DFT results

r2SCAN+rVV10 run on P2S5 [Fdd2] finished: net magnetic moment = 0.00 μB/atom
r2SCAN+rVV10 run on Cs₄HgP₂ [R3̄m, no. 166] finished: formation energy = -0.50 eV/atom